With PBEsol on rescaled r²SCAN geometries, we obtain for the defect pair of tungsten and off-center fluorine, each replacing one molybdenum atom, in Mo (space group Im-3m, cubic) (108-site supercell, 3.44 Å apart, on lattice sites 2.73 Å apart, sharing no host neighbours, F beside 5 Mo) (remark: the same calculation in r2SCAN missed its lab check on indium's pairs in Cu and Ag; may include binding to the vacancy beside F) a binding energy (positive for attraction) of -0.043 eV. With r²SCAN+rVV10, we obtain for Nb adatom on a free-standing 1H-MoSe2 monolayer with two neighbouring V_Se2 column vacancies, top and bottom Se missing in each (remark: this method missed its lab check; at its deepest site the atom has taken the place of one Mo, which it pushed off) a binding energy at the most stable site, relative to the free atom (positive = bound) of 6.52 eV, an E_f at the lowest-energy site (μ_Nb = bulk Nb) of 0.24 eV and a most favourable site energy, adatom on the perfect sheet taken as zero of -4.33 eV. With PBEsol on rescaled r²SCAN geometries, we obtain for interstitial H paired with Mn substituting for Ir in Ir (space group Fm-3m, cubic) (108-site supercell, 4.30 Å apart, sharing 1 host neighbour, H beside 6 Ir) (remark: not checked against measurements) a binding energy (positive for attraction) of 0.020 eV. Calculations on interstitial N paired with Ni substituting for Cu in Cu (space group Fm-3m, cubic) (108-site supercell, 1.80 Å apart, sharing 4 host neighbours, N beside 5 Cu) with PBEsol on rescaled r²SCAN geometries (remark: not checked against measurements) yield a binding energy (positive for attraction) of 0.355 eV. Calculations on interstitial H paired with Ti substituting for Ru in Ru (space group P63/mmc, hexagonal) (96-site supercell, 1.98 Å apart, sharing 4 host neighbours, H beside 5 Ru) with RPBE on rescaled r²SCAN geometries (remark: not checked against measurements) yield a binding energy (positive for attraction) of 0.152 eV. Calculations on lone cadmium atom on a free-standing one-layer GaS membrane with one missing S atom in the top face with r²SCAN+rVV10 (remark: this method missed its lab check; a lower state that displaces an atom of the sheet isn't counted) yield a binding energy at the most stable site, relative to the free atom (positive = bound) of 0.30 eV, an E_f at the lowest-energy site (μ_Cd = bulk Cd) of 1.03 eV and a most favourable site energy, adatom on the perfect sheet taken as zero of -0.15 eV. With rev-vdW-DF2 on r²SCAN+rVV10 geometries, we obtain for one Y atom on free-standing monolayer 1H-MoSe2 with a vacancy of one Mo and all its six Se neighbours (remark: the same calculation in r2SCAN+rVV10 missed its lab check; the empty opening is metastable) a binding energy at the most stable site, relative to the free atom (positive = bound) of 7.85 eV, a transition-state energy for penetration relative to the free atom of -7.52 eV, a most favourable site energy, adatom on the perfect sheet taken as zero of -5.81 eV and a transition-state energy for passing through the sheet, relative to an adatom on the pristine sheet of -5.47 eV. Calculations on interstitial O paired with Ti substituting for Co in Co (space group Fm-3m, cubic) (108-site supercell, 3.08 Å apart, sharing 3 host neighbours, O beside 6 Co, antiparallel moments) with PBEsol on rescaled r²SCAN geometries (remark: not checked against measurements) yield a binding energy (positive for attraction) of 0.001 eV. Calculations on the complex of off-centre F_Al with one N interstitial in Al (space group Fm-3m, cubic) (108-site supercell) with PBEsol on rescaled r²SCAN geometries (remark: not checked against measurements; may include binding to the vacancy beside F; the interaction reaches far, so further shells and periodic images may matter) yield a maximum binding energy among the configurations examined (attraction positive) of 0.296 eV. Calculations on single Sr atom on suspended single-layer 1T-SnS2 with one V_S in the top face with HSE06+rVV10 on r²SCAN+rVV10 geometries (remark: the same calculation in r2SCAN+rVV10 missed its lab check; a lower state that displaces an atom of the sheet isn't counted) yield a binding energy at the most stable site, relative to the free atom (positive = bound) of 4.56 eV and a most favourable site energy, adatom on the perfect sheet taken as zero of -0.81 eV. With HSE06-D3(BJ) on r²SCAN+rVV10 geometries, we obtain for one F atom on an unsupported h-BN monolayer with a 21.8° misorientation tilt boundary of five- and seven-membered rings bearing N–N bonds (the relaxed defect's two sides differ, and one is called the upper) (remark: barely checked against measurements) a binding energy at the most stable site (relative to the free atom, positive if bound) of 2.91 eV, an E(adsorbed) − E(sheet) − ½E(F2), deepest site of -2.16 eV and an energy of the most stable site referenced to the pristine-sheet adatom of -1.83 eV. Calculations on one B atom on free-standing monolayer h-BN with a 21.8° tilt boundary of pentagons and heptagons, with B-B bonds (the relaxed defect's two sides differ, and one is called the upper) with RPBE-D3(0) on r²SCAN+rVV10 geometries (remark: barely checked against measurements) yield a binding energy at the most stable site (relative to the free atom, positive if bound) of 2.74 eV and an energy of the most stable site referenced to the pristine-sheet adatom of -2.17 eV. Calculations on one V atom on free-standing monolayer 1T-PtS2 with two S vacancies, one in each face and as close as they can be with rev-vdW-DF2 on r²SCAN+rVV10 geometries (remark: the same calculation in r2SCAN+rVV10 missed its lab check; the empty opening is metastable; a lower state that displaces an atom of the sheet isn't counted) yield a binding energy at the most stable site, relative to the free atom (positive = bound) of 4.98 eV. Calculations on one C atom on free-standing graphene with a divacancy whose 4 rim atoms are replaced by N and O in turn with RPBE-D3(0) on r²SCAN+rVV10 geometries (remark: barely checked against measurements; a lower state that displaces an atom of the sheet isn't counted) yield a binding energy at the most stable site (relative to the free atom, positive if bound) of 3.02 eV and an energy of the most stable site referenced to the pristine-sheet adatom of -1.88 eV. With r²SCAN+rVV10, we obtain for one lead atom on an unsupported 1T-HfS2 monolayer with two sulfur vacancies, one on each side, at the closest possible distance (remark: this method missed its lab check) a binding energy at the most stable site, relative to the free atom (positive = bound) of 2.78 eV, a transition-state energy for penetration relative to the free atom of -1.62 eV, an E_f at the lowest-energy site (μ_Pb = bulk Pb) of 0.32 eV, an energy of the penetration transition state referenced to bulk Pb of 1.48 eV, a most favourable site energy, adatom on the perfect sheet taken as zero of -0.94 eV and a transition-state energy for passing through the sheet, relative to an adatom on the pristine sheet of 0.22 eV. Calculations on interstitial C paired with Ti substituting for Al in RuAl (space group Pm-3m, cubic) (CsCl type structure, 108-site supercell, 1.98 Å apart, sharing no host neighbours, C beside 1 Al and 4 Ru) with DFT (r2SCAN) (remark: not checked against measurements) yield a binding energy (positive for attraction) of -0.033 eV. With RPBE-D3(0) on r²SCAN+rVV10 geometries, we obtain for one N atom on free-standing graphene with a divacancy whose 4 rim atoms are replaced by O (remark: barely checked against measurements) a binding energy at the most stable site (relative to the free atom, positive if bound) of 2.38 eV, an E(adsorbed) − E(sheet) − ½E(N2), deepest site of 2.65 eV and an energy of the most stable site referenced to the pristine-sheet adatom of -1.73 eV. With rev-vdW-DF2 on r²SCAN+rVV10 geometries, we obtain for Nb adatom on a free-standing 1H-WSe2 monolayer with two neighbouring V_Se2 column vacancies, top and bottom Se missing in each (remark: the same calculation in r2SCAN+rVV10 missed its lab check) a binding energy at the most stable site, relative to the free atom (positive = bound) of 6.46 eV, a transition-state energy for penetration relative to the free atom of -5.19 eV, a most favourable site energy, adatom on the perfect sheet taken as zero of -4.48 eV and a transition-state energy for passing through the sheet, relative to an adatom on the pristine sheet of -3.21 eV. With r²SCAN+rVV10, we obtain for one Ta atom on free-standing pristine monolayer 1H-WSe2, at 2% biaxial tension (remark: this method missed its lab check) a binding energy at the most stable site, relative to the free atom (positive = bound) of 4.83 eV and an E_f at the lowest-energy site (μ_Ta = bulk Ta) of 3.47 eV.